First-principles data

Within PBEsol, scheelite-type rubidium perrhenate (+1% biaxial strain in the (100) plane) is found to have a mean atomic volume of 18.9 Å³ per atom.
monoclinic AgTe2Y (space group C2/m) was studied in PBEsol, where its K_0 equals 38 GPa.
Within r²SCAN, rhombohedral Mg2SSe4Zn3 (space group R3m) (-1.5% biaxial strain in the (10-10) plane) is found to have a c lattice constant of 49.02 Å, a ρ_calc of 4.282 g/cm3, a nearest-neighbor distance averaged over all atoms of 2.431 Å, a shortest Zn nearest-neighbour distance of 2.320 Å, a longest Zn–X distance (X = first-shell neighbor) of 2.466 Å and a perpendicular strain ε_⊥ along the (10-10) normal of 1.363 %.
monoclinic C16H6S6 (space group C2/c) (at 1 GPa) was studied in r2SCAN+D3(BJ), where its longest H–X distance (X = first-shell neighbor) equals 1.081 Å and its volumetric strain equals -5.848 %.
Within PBEsol, Mn2ZnGa (space group P4/mmm) is found to have a mean atomic volume of 12.7 Å³ per atom.
monoclinic CaGe4O9 (space group C2) (-1% biaxial strain in the (010) plane) was studied in evGW0@r2SCAN, where its calculated electronic band gap equals 6.11 eV.
orthorhombic In3Pt4Tl (space group Fmmm) was studied in optPBE-vdW, where its calculated electronic band gap equals 0.00 eV.
tetragonal Co6MoTa (space group I4mm) was studied in PBEsol, where its ΔE_f equals -0.14 eV per atom.
tetragonal GaMgPt (space group I4mm) was studied in PBEsol, where its ΔE_f equals -0.62 eV per atom.
RuPtAl (space group Cmcm) was studied in WC, where its near-Fermi-level density of states (DOS, window half-width ≈ 0.2 eV) equals 0.854 states/eV per atom.
rhombohedral GeKP (space group R3m) was studied in PET-OMat-S (machine-learned potential), where its softest optical mode frequency at q = 0 (negative if unstable) equals 90.15 cm⁻¹.
Within r²SCAN, CsRbPdGe2 (space group P-6m2) is found to have a ΔE_f of -0.13 eV per atom.